Computed values

Within MN12-SX, C2H4N2Te2 (P21/c) is found to have a theoretical bandgap energy of 1.81 eV.
high-temperature hexagonal BaAl₂O₄ (under biaxial strain of -2.4% in the (0001) plane) was studied in r2SCAN, where its theoretical bandgap energy equals 4.72 eV. Experimentally, unstrained BaAl2O4 (P63) has a band gap of 5.8 eV (approximate).
Within r2SCAN, ScAuS2 (R-3m) is found to have a theoretical bandgap energy of 1.15 eV.
Within PBEsol, tetragonal V₂Pd₃ (I4/mmm) (uniaxial [110] strain of -3%) is found to have a theoretical bandgap energy of 0.00 eV.